DFT results

compound & case & method & remark & ¹⁷O C_Q [MHz] \\
\hline
reduced-density amorphous InGaZnO$_4$ (ρ = 4.75 g cm⁻³) & O atom (bonded to 2 In, 1 Ga and 1 Zn at 1.90 to 2.32 Å), pristine structure from quench run 7 & LAK on r²SCAN geometries & such values missed their lab check; a learned potential made the glass & -2.25 \\